[r²SCAN+rVV10] Ru(0001) slab with an ordered (2×2) overlayer of O adatoms in threefold hcp positions (¼ monolayer), surface Ru atom (bonded to 9 Ru, and to Cl and Si of the adsorbate; 1.2 Å below the adsorbate-free surface's top heavy atom) beside reacted SiH3Cl (split into ClHSi (on O and Ru) and 2 × H (on Ru)), coverage = 0.99/nm2 (remark: other products may be lower): smallest bond length d(Ru–Ru) = 2.57 Å, longest Ru–Ru bond length = 2.73 Å, length of the Ru-Cl bond to the adsorbed species = 2.50 Å, length of the Ru-Si bond to the adsorbed species = 2.96 Å